amorphous HfO2 on amorphous InGaZnO4, Hf atom (bonded to 6 O at 2.03 to 2.19 Å; 3.4 Å from the defect's centre; 0.1 Å into the amorphous InGaZnO4 from the interface) at an O vacancy with added H (charge +3; 2.7 Å into the amorphous HfO2 from the interface) in a stack by PBEsol ΔSCF on HSE06 geometries (remark: atoms' shifts narrowly missed their lab check; one small model of the interface; includes a wider rearrangement of the stack; atoms move off their sites; the passivant doesn't stay bonded at the defect; the frozen core made Hf's shifts 21% too large in test molecules) -> Hf 4f BE shift vs. the same atom without the defect 0.33 eV, initial-state part of the defect-induced Hf 4f BE shift (same atom, with vs. without the defect) 0.25 eV, core-hole screening contribution to the Hf 4f shift with respect to the same atom in the absence of the defect 0.08 eV
stack of HfO2 (monoclinic, (010) orientation) between TiN(001) electrodes with its oxygen content raised by 7.5 atoms/nm², Hf atom (bonded to 7 O at 2.01 to 2.30 Å; 3.1 Å from the defect's centre; 3.1 Å into the monoclinic HfO2(010) from the electrode's outer plane) at interstitial H (2.1 Å into the monoclinic HfO2(010) from the electrode's outer plane) in a stack by r²SCAN ΔSCF (remark: atoms' shifts narrowly missed their lab check; one small model of the interface; the shift's zero is unsure by a few tenths of an eV; the frozen core made Hf's shifts 21% too large in test molecules) -> Hf 4f core-level shift relative to the mean binding energy 3 to 5.5 Å from the metal in defect-free monoclinic HfO2(010) -0.01 eV